Computed values

formula  system  functional  remark  cross section at the 1st of 2 maxima in the O K-edge NEXAFS spectrum [Mb]  absolute height of the 2nd of 2 peaks in the oxygen K-edge absorption spectrum [Mb]
low-density a-InGaZnO₄ (ρ = 4.75 g/cm³)  O atom (neighbours Ga at 1.83 Å (which has 4 O), Zn at 1.86 Å (3 O), Ga at 1.92 Å (3 O); 2.27 Å from the defect) at an O vacancy (charge 0; the missing O was bonded to 1 In, 1 Ga and 1 Zn; nearest metals Ga at 1.5 Å, In at 1.9 Å, Zn at 2.2 Å, Ga at 3.3 Å and Ga at 3.4 Å), 1 eV broadening, energy scale calibrated to ZnO's measured peak  LAK with a full core hole on r2SCAN geometries  not checked against measurements; a learned potential made the glass  0.97  0.94